Calculations on Sc₂GaN₃ (space group P3m1) with HISS yield a volume of 13.3 Å³/atom. Calculations on PtRhB₂ (space group F222) with RPA@r2SCAN (remark: doubtful: the cell and its end members may not have kept one structure) yield an energy of mixing from PtB and RhB in the I4/mmm structure of 12.09 meV/atom. With PET-OMAD-S (machine-learned potential), we obtain for YSc4InN6 (space group P-3m1) a bulk modulus of 191 GPa. Calculations on NaPtPO₄ (space group I4/mcm) with EV93 (remark: doubtful) yield a hole mass (harmonic mean over directions) of 4.928 m_e. With DFT-r2SCAN, we obtain for Sr2CaSe3 (space group P-3m1) (on the lattice of Sr2CaS3) a mean distance to the nearest neighbour of 2.950 Å and a mean distance from the Se site to its 6 nearest neighbours of 2.968 Å. Calculations on YbOCl (space group R3̄m) (at 4 GPa) with r2SCAN+D3(BJ) yield a change in volume of -6.745 %. Calculations on Mg₂Cd₃SSe₄ (space group Imm2) with vdW-DF2 yield a calculated smallest direct gap of 0.895 eV. Calculations on Na₃Ag₂AuCl₆ (space group C2/m) with DFT-PBEsol yield an energy of formation of -1.05 eV/atom. With DFT-HSE06, we obtain for MnNiCu2 (space group I4/mmm) (on the lattice of MnPtCu2) a calculated band gap of 0.00 eV. Calculations on L12 Fe₃Ge (-2% uniaxial strain along [111]) with DFT-r2SCAN yield a lattice constant a of 3.653 Å, a density of 8.185 g/cm³, a mean distance to the nearest neighbour of 2.562 Å, a shortest distance from Ge to its first shell of neighbours of 2.562 Å, a longest distance from Ge to its first shell of neighbours of 2.604 Å and a mean transverse strain of 0.455 %. Experimentally, unstrained Fe3Ge (cubic L1_2 (ε1), Pm-3m) has a = 3.66 Å. Calculations on CsRb₂KS₂ (space group P4̄m2) with DSH yield a calculated band gap of 4.36 eV. With DFT-r2SCAN, we obtain for Mg₃IrNi₂In₃ (space group P6̄2m) a density of states within about 0.2 eV of the Fermi level of 0.428 states/eV per atom. Calculations on Lu₆In₃PN₂ (space group C2/m) with HSE12s yield a volume of 21.3 Å³/atom. Calculations on HfZrPtSe₆ (space group P3m1) (+1.12% shear strain between [11-20] and [1-100]) with HSE06+D3(BJ) yield an energy relative to the unstrained cell of 0.514 meV/atom and a shear stress of 0.639 GPa. Calculations on Ga4PAs2N (space group Amm2) with PET-OMAD-S (machine-learned potential) yield a volume of 18.9 Å³/atom. Calculations on NiB (space group Pnma) with PBEsol+DMFT yield a largest lasting moment of a d shell in the paramagnet of 0.039 μB, a largest instantaneous moment of a d shell of 1.055 μB and a mass enhancement of the quasiparticles of 1.188. Calculations on ordered AlAs₀.₈Sb₀.₂ (space group I4̄) with DFT-r2SCAN yield a hole mass (harmonic mean over directions) of 0.257 m_e. With GFN1-xTB (tight binding), we obtain for Pb6SSe5 (space group C2/m) (-1% biaxial strain in the (100) plane) a lowest optical phonon at the zone centre (negative if imaginary) of -69.19 cm⁻¹. With rMS-RPBEl, we obtain for TiAg₂ (space group P6/mmm) a density of states within about 0.2 eV of the Fermi level of 0.792 states/eV per atom and a mean Fermi velocity of 4.055 10⁵ m/s. With DFT-r2SCAN, we obtain for bct In (+1.6% uniaxial strain along [110]) an electron-phonon coupling constant λ of 1.216 and an electrons' mean free path at 300 K of 7.174 nm. Experimentally, unstrained In (I4/mmm) has an electron–phonon coupling constant of 0.81 (empirical, from tunnelling, Tc and specific heat). Calculations on Cr₃Ru (space group Immm) with DFT-PBEsol yield a volume of 11.8 Å³/atom. With DFT (LDA), we obtain for TaRh₂Cu (space group Fm3̄m) a volume of 13.7 Å³/atom. Calculations on MgHgZn₂Se₄ (space group I4̄2m) with AM05 yield an energy of formation of -0.65 eV/atom. Calculations on Bi3S3O2 (space group I4/mmm) (-1.5% uniaxial strain along [100]) with rVV10 yield an energy relative to the unstrained cell of 1.373 meV/atom and a uniaxial stress, positive in tension of -1.356 GPa.